Computed values

β-Ga2O3 (C2/m) with Bi on 1.67% of the Ga sites (6.3×10²⁰ cm⁻³), periodic array of neutral dopants, site beside 6 O, at the undoped r2SCAN lattice, no spin-orbit coupling
functional: r²SCAN
remark: not checked against measurements
ratio of doped to pristine conduction band velocity where E_F would lie with one electron per dopant, corrected for the array's zone folding: 0.96
spectral weight retained by the unfolded CB at the energy that one electron per dopant would fill it to: 92 %
Bi character of the conduction band at the Fermi level corresponding to one electron per dopant: 0.9 %
replaced-atom character of the undoped conduction band at the energy corresponding to a filling of one electron per dopant: 0.9 %

cubic InP (space group F-43m), interstitial Au diffusion, path: the lowest for long-range travel, charge +1
functional: r²SCAN
remark: a rival form or path lies close; this method missed its lab check
activation volume for migration (positive when the barrier increases with pressure): -1.9 Å^3
strain derivative of the migration barrier for biaxial strain in the (001) plane (tensile positive), minimum over orientations: -1 meV/%
maximum ∂E_m/∂ε_biax over orientations, (001) plane, tensile strain positive: 12 meV/%
lower limit over orientations of the slope of hopping barrier versus tensile strain, uniaxial loading along [110]: -21 meV/%
(∂E_m/∂ε)_max over orientations, uniaxial stress along [110], tension positive: 20 meV/%

ordered AlSb0.75As0.25 (space group P-43m), Pd replacing Al (Pd_Al), an ordered alloy
functional: DD-RSH-CAM
remark: a charge may not be stable
lowest thermodynamically stable charge state: -2 e

precursor complex in the gas-phase ligand metathesis of YCl3 with SiH2Cl2 giving YHCl2 and SiHCl3, singlet
functional: ωB97X-D3(BJ)
entropy minus the summed entropies of the isolated reactants, all at 1 bar and 298 K: -159.2 J/(mol K)
bond length d_Y–Cl of the additional bond between the two reacting species: 2.90 Å
order of the additional yttrium-chlorine bond between the two reacting species from Mayer analysis: 0.24
Σq_Hirshfeld (atoms of reactant 1): -0.38 e

Al diffusion along the (21-31) twin boundary in hcp Ru
functional: RPBE
remark: the same calculation in r2SCAN missed its lab check
sum of migration energy along [-12-1-3] and any defect formation energy: 2.40 eV
activation energy including any defect formation (in the plane, perpendicular to [-12-1-3]): 2.75 eV
activation energy in the easiest direction minus the bulk value: -2.03 eV
E_a,gb(min) − E_a,bulk + ΔE_seg: -2.59 eV

zircon-type HfSiO4, Al–Ti complex (Al_Si–Ti_Hf), charge +1, spin 1, about C1 symmetry, nucleus: O with 1 Al at 1.76 Å, 1 Ti at 1.95 Å and 1 Hf at 2.81 Å, 2.89 Å from the atom with the most spin
functional: HSE06
isotropic part of the ¹⁷O hyperfine tensor: -31.3 MHz
¹⁷O anisotropic HFCC A_aniso (A∥ = A_iso + 2A_aniso): -48.5 MHz
¹⁷O C_Q: -10.5 MHz
quadrupole asymmetry parameter: 0.63
spin density integrated over the atom's Voronoi cell: 0.644 electrons
l = 0 projected spin population in the atom's PAW sphere: 0.012 electrons

amorphous phase of InGaZnO4 (3 K/ps quench), O atom (bonded to 2 Ga and 2 Zn; 3.84 Å from the defect) at interstitial H (charge -1; as a hydroxyl; nearest metals Ga at 2.3 Å, Zn at 2.4 Å, Zn at 2.5 Å, Zn at 2.6 Å and In at 2.6 Å)
functional: r²SCAN
remark: such values missed their lab check; a learned potential made the glass; it may ionize in a larger cell; metals trap two of the electrons, and in HSE06 such forms are almost never as stable as charge +1
¹⁷O C_Q: 3.94 MHz
η (EFG): 0.59

wurtzite GaN (space group P6_3mc), Mn–H complex (Mn_Ga–H_i), charge +1, spin 2, about Cs symmetry, nucleus: Ga with 4 N at 1.92 to 1.99 Å, 2.78 Å from the atom with the most spin
functional: HSE06
remark: the isotropic part lacks core polarization
A_iso(⁶⁹Ga): 12.4 MHz
Ga-69 dipolar hyperfine constant A_dip (A∥ = A_iso + 2A_dip): 0.98 MHz

TiBr adsorbate on the Al termination of Al3Ti(110) with an existing Al(CH3) adlayer (5.7 Al(CH3) nm⁻²), 1.4 nm² cell
functional: optB88-vdW//rev-vdW-DF2
remark: the same calculation in rev-vdW-DF2 missed its lab check on clean surfaces; the layer rearranges into a lower form than its reference; the program warned about an electronic state; the search may have missed a lower arrangement of the layer
E_ads − E_ads(clean surface), positive if weaker: -0.71 eV

β-Si3N4(0001) termination carrying 6.0 OH + 6.0 NH per nm², C atom (in C12H33N4Zr; bonded to 3 H and C; C-C 1.53 Å; one of 3 alike) of reacted Zr(NEtMe)4 (turned into C12H33N4Zr (with H from the slab, on O)), coverage 0.67 per nm²
functional: PBEsol ΔSCF on r²SCAN+rVV10 geometries
remark: not checked against measurements; the surface is metastable, as it has a lower form; other products may be lower
core-level C 1s binding-energy shift relative to C bonded to 3 H and C in gaseous Zr(NEtMe)4: -0.06 eV

single PtS2 sheet placed on a single polar sheet of CuBiP2S6, √3×√3 on 1×1 cells, rotated by 30°, the polar layer strained to fit, the polar layer's dipole away from PtS2, which lies on its side without the Cu
functional: HSE06 on r²SCAN+rVV10 geometries
remark: not checked against measurements
valence band maximum relative to the vacuum above (at 0.47 of the way from Γ to M in the supercell's folded zone): -6.682 eV
wavefunction weight on layer 1 from the bottom at the valence band edge E_v: 78 %
wavefunction weight on layer 2 from the bottom at the valence band edge E_v: 22 %
conduction band minimum relative to the vacuum above (at 0.72 of the way from Γ to K in the supercell's folded zone): -4.367 eV
CBM weight on layer 1 from the bottom: 4 %
CBM weight on layer 2 from the bottom: 96 %

diamond cubic Si (space group Fd-3m), interstitial N next to interstitial O, net spin 1 μB at charge 0 and 0 μB at charge -1
functional: HISS + one-dimensional multiphonon theory with HSE06 coupling
remark: one charge is never the lowest (negative U); such values missed their lab check badly, and real capture can be far faster
electron capture cross section by direct multiphonon emission at 300 K for the defect in charge state 0: 6.5e-15 cm²

3C-GaP, Sn replacing P (Sn_P), in its lowest form at each charge
functional: HSE06
remark: the spin is unsure; not checked against measurements
ε(+1/0) − E_VBM at ΔV/V = -1.5% (hydrostatic): 0.192 eV
ε(+1/0) − E_VBM at ΔV/V = +1.5% (hydrostatic): 0.208 eV
(+1/0) transition level above the valence band maximum under -2% biaxial (001) in-plane strain, for the lowest-energy orientation: 0.164 eV
(+1/0) transition level above the valence band maximum under +2% biaxial (001) in-plane strain, for the lowest-energy orientation: 0.082 eV
ε(+1/0) − E_VBM for the lowest-energy orientation under [110] uniaxial stress at -1% strain: 0.125 eV
ε(+1/0) − E_VBM for the lowest-energy orientation under [110] uniaxial stress at +1% strain: 0.188 eV

aqueous reaction Si(NH2)2(OH)-N(SiH3)2 + F⁻ + NH4⁺ (Si–N cleavage, silicon nitride cluster model), 3 further explicit waters, etchant at 1 mol/L, its parts already together, associative path
functional: ωB97M-V/C-PCM//B3LYP-D4
remark: this method missed its lab check
reactant-complex free energy at 25 °C, referenced to the free reactants: 13.8 kJ/mol
G_rel of the 1st TS (forming Si–F bond, 25 °C, zero at separated reactants): 51.3 kJ/mol
Gibbs free energy of the first intermediate (adduct) relative to the separated reactants at 25 °C: -2.9 kJ/mol
free energy of the hydrogen-transfer transition state TS2 with respect to the isolated reactants at 25 °C: 45.9 kJ/mol
Gibbs free energy change from the separated reactants to the second intermediate, an adduct, at 25 °C: 30.0 kJ/mol
free energy of the third transition state (Si–O bond forming, hydrogen transfer) with respect to the isolated reactants at 25 °C: 57.0 kJ/mol

Si2CN4 (space group Aea2), Cd replacing Si (Cd_Si)
functional: DD-RSH-CAM
remark: a further charge may be stable
upper limit of the stable charge-state range: 4 e

near-interface Si vacancy in Al2O3/Si(001), 8.6 Å into the Si from interface 2, the lower (001) face of Si against Al2O3, at a site bonded to 4 Si
functional: HSE06
remark: one site in one model; shallow levels aren't counted; a nearby site is lower; a lower state of another sort isn't counted; a broken-symmetry spin state
equilibrium trap charge state with E_F at E_v of Si: 1 e
stable charge state with the Fermi level at the conduction band minimum of Si: -2 e

monoclinic HfO2 (space group P21/c), Si on Hf's site next to W on Hf's site, charge +1, spin 1/2, about C1 symmetry, nucleus: Hf with 7 O at 2.07 to 2.24 Å, 3.47 Å from the atom with the most spin
functional: HSE06
remark: hardly checked against measurements for such a metal; the isotropic part lacks core polarization
¹⁷⁷Hf A-tensor eigenvalue of smallest magnitude: 8.88 MHz
hafnium-177 hyperfine interaction tensor eigenvalue with the middle absolute value: 9.57 MHz
largest-magnitude principal value of the ¹⁷⁷Hf hyperfine tensor: 11.0 MHz

reaction Rh(C2H4)2(Cp)* → Rh(C2H4)(Cp)* + C2H4* on Rh(211) precovered with 7.9 NH per nm², 1.78 nm² cell
functional: harmonic transition-state theory on RPBE//rev-vdW-DF2
remark: the layer rearranges into a higher form than its reference, and a lower one may exist; any barrier to entering the layer is left out; may be too fast, as any rise to the separated fragments isn't counted
log10(reaction probability per collision from the gas) at 300 °C, site blocking by the layer ignored: -33.2

wurtzite AlN (space group P63mc), Hf on Al's site next to Li on Al's site, in its lowest form at each charge
functional: DD-r²SCAN
remark: not checked against measurements
relaxation volume in charge state 0: 10.4 Å^3
strain derivative of the formation energy in charge state 0 under tensile biaxial strain in the (001) plane: -330 meV/%
lowest slope of formation energy vs. tensile strain among defect orientations, uniaxial stress along [100], charge 0: -128 meV/%
strain derivative of the defect formation energy for uniaxial stress along [100] (tensile strain positive), charge state 0, maximum over defect orientations: -106 meV/%

Ar solute at a Σ17 [001](410) symmetric tilt GB in fcc Cu, one solute atom per 0.79 nm²
functional: r²SCAN
remark: this method missed its lab check
ΔE_seg for the most stable segregation site, bulk Cu substitutional reference (negative = attractive): -2.01 eV

bare W(110), surface W atom (bonded to 10 W, and to F of the adsorbate; level with the adsorbate-free surface's top heavy atom; one of 8 alike) beside the adsorbed product of the step WF4* → WF3* + F* (earlier: WF6 dissociates at its bond to F, then the fragment gives F to the face), coverage 0.88 per nm²
functional: RPBE ΔSCF on r²SCAN+rVV10 geometries
remark: its lab check passed, but had no case like this; the product may have lower forms
W 4f7/2 core-level binding energy relative to E_F (calibrated against one experimental peak): 31.42 eV
W 4f7/2 relative binding energy (substrate line set to zero): 0.02 eV

heavily silicon-doped BAs (F-43m, 1.1×10²¹ dopant atoms/cm³ on 3.12% of the arsenic sites), periodic array of neutral dopants, at the undoped r2SCAN lattice, no spin-orbit coupling
functional: LAK on r²SCAN geometries
remark: not checked against measurements
doping-induced valence band edge shift (aligned at the host cores): 0.121 eV
retained spectral weight at the valence band maximum (VBM): 98 %
fraction of the valence band edge state on silicon: 2.6 %
conduction-band shift ΔE_c relative to the undoped crystal, aligned at the host cores: 0.070 eV
Bloch character retained by the conduction band edge: 99 %
atom-projected weight of Si at the conduction band edge E_C: 1.0 %

SiO2 on Si0.75Ge0.25(110) strained to Si, Si atom (bonded to 4 O at 1.59 to 1.63 Å; 3.4 Å from the defect's centre; 2.5 Å into the amorphous SiO2 from the interface) at interstitial H (charge -1; 0.1 Å into the Si0.75Ge0.25 from the interface) in a stack
functional: PBEsol ΔSCF on HSE06 geometries
remark: atoms' shifts narrowly missed their lab check; one small model of the interface; the frozen core made Si's shifts 12% too large in test molecules
Si 2p core-level shift (CLS) referenced to the same atom in the defect-free cell: -0.65 eV
ΔE_B^initial(Si 2p) vs. the same atom without the defect: -0.62 eV
final-state contribution to the Si 2p core-level shift relative to the same atom without the defect: -0.03 eV

α-Al2O3 (space group R-3c), Ga–Zr complex (Ga_Al–Zr_Al), charge 0, spin 1/2, about C1 symmetry, nucleus: O with 2 Al at 1.82 to 1.86 Å, 1 Ga at 2.07 Å and 1 Zr at 2.19 Å, 2.19 Å from the atom with the most spin
functional: PBEsol on HSE06 geometries
remark: this charge is never the stable one
isotropic part of the ¹⁷O hyperfine tensor: -9.61 MHz
¹⁷O anisotropic HFCC A_aniso (A∥ = A_iso + 2A_aniso): -3.87 MHz
¹⁷O C_Q: 2.74 MHz
spin density integrated over the atom's Voronoi cell: 0.044 electrons